DFT results

Li12Ag6In (R-3), (0001) surface by r2SCAN → adsorption energy of whole H2O in r2SCAN -0.82 eV
CeScSb (I4/mmm) by r2SCAN → elongation of the equilibrium shape 1
LaSc7Cr8Te8O48 (P-1) by HSE06 → largest atomic moment 2.42 μB, magnetisation 0.00 T, lead of parallel spins over the best other order -5 meV per magnetic atom
NaLiW4O12 (Amm2), (211) surface by r2SCAN → surface energy 0.92 J/m2
Ho2Al3 (Fdd2), (110) surface by r2SCAN → surface energy 1.31 J/m2
TiNbIr2 (P4/mmm), (101) surface by r2SCAN → surface energy 2.62 J/m2
Cd15Be8TaO24 (P1), (101) surface by r2SCAN → surface energy 0.69 J/m2
ZrSnO4 (P2/c), (010) surface by r2SCAN → surface energy 1.44 J/m2
Hg4GeS6 (Cc), (010) surface by the study of adsorption in HSE06 (starting from r2SCAN's structures) → adsorption energy of CO by HSE06 -0.06 eV
CaBe2N2 (I4/mcm) by r2SCAN → electronic permittivity by r2SCAN 4.77
PdAu3 (I4/mmm) by RPBE (remark: on (112)) → double layer's capacitance in RPBE 13.5 μF/cm², potential of zero charge in RPBE 0.38 V
Ni5Si2 (P4/mmm), (101) surface, non-spin-polarized by r2SCAN → work function 4.42 eV
Sc4SiTe3 (P6_3/mmc) by r2SCAN → bulk modulus 70 GPa
GeSb2Se4 (R3m) by vdW-DF-cx → volume 25.2 Å³/atom
HfZn2Ge (P4/mmm), (111) surface by r2SCAN → surface energy 1.10 J/m2
rutile SnO2 (P4_2/mnm) by HSE06 → computed band gap 2.92 eV; vs measured: band gap = 3.6 eV (0 K)